DFT results

Heusler LiPd₂Ge by DFT-r2SCAN → mean net atomic charge of Li from Bader analysis 0.85 e, mean net atomic charge of Pd from Bader analysis -0.54 e, mean net atomic charge of Ge from Bader analysis 0.22 e